{"formula": "BaAgVTe₃(010) surface", "sg": "P2₁/m", "case": "8.5-Å-thick slab", "xc": "MS1", "E_vac − E_CBM [eV]": 4.16}
{"formula": "ordered Hg₀.₅Zn₀.₅Te(110) surface", "sg": "I-42d", "case": "13.4-Å-thick slab", "xc": "DFT-HSE06", "E_vac − E_CBM [eV]": 3.90}
{"formula": "FrVTe2", "sg": "C2/c", "case": "(001) surface, 5.6 Å film", "xc": "HISS", "remark": "doubtful: this k-mesh is coarse for a metal", "E_vac − E_CBM [eV]": 3.95}
{"formula": "Li₃Ba₂NbN₄(001) surface", "sg": "C2/c", "case": "4.8-Å-thick slab", "xc": "HISS+SOC", "E_vac − E_CBM [eV]": 0.81}
{"formula": "Ag₂GeSSe₂(100) surface", "sg": "Cmc2₁", "case": "6.1-Å-thick slab", "xc": "vdW-DF3-opt2", "E_vac − E_CBM [eV]": 4.57}
{"formula": "BaBi2O4", "sg": "R-3m", "case": "sheet, 2 layers", "xc": "r²SCAN+rVV10", "E_vac − E_CBM [eV]": 2.04}
{"formula": "KF", "sg": "Pm-3m", "case": "(110) surface, 6.7 Å film", "xc": "DFT-r2SCAN", "E_vac − E_CBM [eV]": 0.34}
{"formula": "KBiO₂(100) surface", "sg": "C2/c", "case": "9.6-Å-thick slab", "xc": "TPSS", "E_vac − E_CBM [eV]": 2.92}